DFT results

In experiments on the interface of Si with InSb, the valence band offset is 0 eV (in size) and the conduction band offset is 0.94 eV (in size, (110) face, amorphous Si overlayer, photoemission). Within r2SCAN+rVV10 with HSE06 band edges, the Si (110) [Fd-3m]/InSb (110) [F-43m] heterointerface is found to have a valence offset (film less substrate) of 0.01 eV and a conduction offset (film less substrate) of 1.03 eV.
Within r2SCAN+rVV10 with HSE06 band edges, the InAs (110) [F-43m]/BN (0001) [P6₃/mmc] heterointerface is found to have a valence offset (film less substrate) of 1.64 eV and a conduction offset (film less substrate) of -3.59 eV.
Within r2SCAN+rVV10 with HSE06 band edges, the GaP (110) [F-43m]/Si₃N₄ (10-10) [P31c] heterointerface is found to have a valence offset (film less substrate) of 1.92 eV and a conduction offset (film less substrate) of -2.01 eV.
In the lab, the interface of GaSb with InAs shows a valence band offset of 0.51 eV (GaSb's edge is the higher, (001) face). In the lab, the interface of InAs with GaSb shows a conduction band offset of 0.88 eV (GaSb's edge is the higher, 300 K). the GaSb (110) [F-43m]/InAs (110) [F-43m] heterointerface, coincidence cell 2 was studied in r2SCAN+rVV10 with HSE06 band edges (remark: this method missed its lab check), where its valence offset (film less substrate) equals 0.60 eV and its conduction offset (film less substrate) equals 0.92 eV.
the BaCu₂Se₂ (001) [Pnma]/In₄Sn₃O₁₂ (001) [P-1] heterointerface was studied in r2SCAN+rVV10 with HSE06 band edges, where its valence offset (film less substrate) equals 2.58 eV and its conduction offset (film less substrate) equals 1.49 eV.
the AgAlTe₂ (110) [I-42d]/CdSnAs₂ (110) [I-42d] heterointerface was studied in HSE06 hybrid DFT (remark: not checked against measurements), where its valence offset (film less substrate) equals -0.24 eV and its conduction offset (film less substrate) equals 1.53 eV.
Experiment gives the interface of Si with ZnSe a valence band offset of 1.25 eV (in size, amorphous Si on cleaved ZnSe, photoemission) and a conduction band offset of 0.22 eV (in size, amorphous Si on cleaved ZnSe, photoemission). Within r2SCAN+rVV10 with HSE06 band edges, the Si (110) [Fd-3m]/ZnSe (110) [F-43m] heterointerface is found to have a valence offset (film less substrate) of 0.74 eV and a conduction offset (film less substrate) of -0.49 eV.
Within r2SCAN+rVV10 with HSE06 band edges, the MgB₇ (001) [Imma]/Ba₂CaWO₆ (101) [I4/m] heterointerface is found to have a valence offset (film less substrate) of 2.20 eV and a conduction offset (film less substrate) of 0.11 eV.
F-43m BeTe(110) on P-4m2 AlGaAs2(100) [zincblende (110)], fit 3 was studied in r2SCAN+rVV10 with HSE06 band edges (remark: this method missed its lab check), where its valence offset (film less substrate) equals -0.13 eV and its conduction offset (film less substrate) equals 0.50 eV.
Within r2SCAN+rVV10, the CuAlSe₂ (110) [I-42d]/Ge (110) [Fd-3m] heterointerface (remark: not checked against measurements) is found to have a valence offset (film less substrate) of -0.81 eV and a conduction offset (film less substrate) of 0.34 eV.
the MgO (100) [Fm-3m]/HfSiO₄ (110) [I4₁/amd] heterointerface was studied in r2SCAN+rVV10 with HSE06 band edges, where its valence offset (film less substrate) equals 1.79 eV and its conduction offset (film less substrate) equals 1.19 eV.
Within r2SCAN+rVV10 with HSE06 band edges, the ZnTe (110) [F-43m]/RbPrSe₂ (10-14) [R-3m] heterointerface (remark: 4f levels left out) is found to have a valence offset (film less substrate) of 0.81 eV and a conduction offset (film less substrate) of 0.33 eV.
Within r2SCAN+rVV10 with HSE06 band edges, the RuGe (100) [P2₁3]/RuSi (100) [P2₁3] heterointerface is found to have a valence offset (film less substrate) of 0.05 eV and a conduction offset (film less substrate) of -0.10 eV.
F-43m ZnS(100) on F-43m CuCl(100), fit 2 was studied in r2SCAN+rVV10 (remark: not checked against measurements), where its valence offset (film less substrate) equals -1.85 eV and its conduction offset (film less substrate) equals -0.04 eV.
the CaZrO₃ (100) [Pnma]/GaN (110) [F-43m] heterointerface was studied in r2SCAN+rVV10 with HSE06 band edges, where its valence offset (film less substrate) equals -1.93 eV and its conduction offset (film less substrate) equals 0.70 eV.
the Zr₃GeO₈ (001) [I-42m]/HfO₂ (001) [Pbca] heterointerface was studied in r2SCAN+rVV10 with HSE06 band edges, where its valence offset (film less substrate) equals -0.06 eV and its conduction offset (film less substrate) equals -0.35 eV.
When the interface of Ge with CdS is measured, the valence band offset is 1.75 eV (Ge's edge is the higher, Ge overlayer on f substrate, photoemission). Within r2SCAN+rVV10, the Ge (110) [Fd-3m]/CdS (110) [F-43m] heterointerface is found to have a valence offset (film less substrate) of 1.62 eV.
Within r2SCAN+rVV10 with HSE06 band edges, the Ga₂O₃ (0001) [R-3c]/RuP₂ (010) [Pnnm] heterointerface is found to have a valence offset (film less substrate) of -3.46 eV and a conduction offset (film less substrate) of 0.12 eV.
the Si₂N₂O (110) [Cmc2₁]/GaP (110) [F-43m] heterointerface was studied in r2SCAN+rVV10 with HSE06 band edges, where its valence offset (film less substrate) equals -1.96 eV and its conduction offset (film less substrate) equals 2.48 eV.
Experimentally, the interface of Ge with BaTiO3 has a conduction band offset of 0.1 eV (in size, approximate; epitaxial a-axis film on Ge with half-monolayer Sr template). Within HSE06 hybrid DFT, the BaTiO₃ (100) [P4mm]/Ge (100) [Fd-3m] heterointerface (remark: this method missed its lab check) is found to have a valence offset (film less substrate) of -3.03 eV and a conduction offset (film less substrate) of -0.47 eV.
the BaF₂ (111) [Fm-3m]/Bi₂In₄S₉ (001) [P2₁/m] heterointerface was studied in r2SCAN+rVV10 with HSE06 band edges, where its valence offset (film less substrate) equals -3.52 eV and its conduction offset (film less substrate) equals 3.01 eV.
Within r2SCAN+rVV10 with HSE06 band edges, the TiS₃ (001) [P2₁/m]/InGaAs₂ (100) [P-4m2] [zincblende (110)] heterointerface is found to have a valence offset (film less substrate) of -0.68 eV and a conduction offset (film less substrate) of -0.16 eV.
P-3m1 PtS2(0001) on Fm-3m LiI(100) was studied in r2SCAN+rVV10 with HSE06 band edges, where its valence offset (film less substrate) equals 0.46 eV and its conduction offset (film less substrate) equals -3.30 eV.
the PbS (110) [Fm-3m]/AlInN₂ (100) [Pmc2₁] [wurtzite (11-20)] heterointerface was studied in r2SCAN+rVV10 with HSE06 band edges, where its valence offset (film less substrate) equals 1.44 eV.
Within r2SCAN+rVV10 with HSE06 band edges, the GaP (110) [F-43m]/RbCl (110) [Fm-3m] heterointerface is found to have a valence offset (film less substrate) of 3.99 eV and a conduction offset (film less substrate) of -0.09 eV.
Within r2SCAN+rVV10 with HSE06 band edges, the Cu₂CdGeSe₄ (001) [I-42m]/SnF₄ (001) [I4/mmm] heterointerface is found to have a valence offset (film less substrate) of 5.05 eV and a conduction offset (film less substrate) of 0.34 eV.
Within r2SCAN+rVV10 with HSE06 band edges, the SrCl₂ (110) [Fm-3m]/SiB₃ (010) [Imma] heterointerface is found to have a valence offset (film less substrate) of -2.72 eV and a conduction offset (film less substrate) of 1.74 eV.
Within r2SCAN+rVV10 with HSE06 band edges, I4/mmm Ba4Sb2O(001) on R-3c GaF3(10-14) is found to have a valence offset (film less substrate) of 8.15 eV and a conduction offset (film less substrate) of 1.34 eV.
the La₂Hf₂O₇ (110) [Fd-3m]/TiNiSn (110) [F-43m] heterointerface was studied in r2SCAN+rVV10 with HSE06 band edges, where its valence offset (film less substrate) equals -2.90 eV and its conduction offset (film less substrate) equals 2.41 eV.
the CaO₂ (001) [I4/mmm]/PbS (100) [Fm-3m] heterointerface was studied in r2SCAN+rVV10 with HSE06 band edges, where its valence offset (film less substrate) equals -2.31 eV.
Within r2SCAN+rVV10 with HSE06 band edges, P42/mnm MnO2(100) on I-42m Cu2HgSiTe4(110) is found to have a valence offset (film less substrate) of -1.32 eV and a conduction offset (film less substrate) of -0.24 eV.
Within r2SCAN+rVV10 with HSE06 band edges, C2/m Ga2O3(100) on R-3m SrNiF6(11-20) is found to have a valence offset (film less substrate) of 2.32 eV and a conduction offset (film less substrate) of 2.66 eV.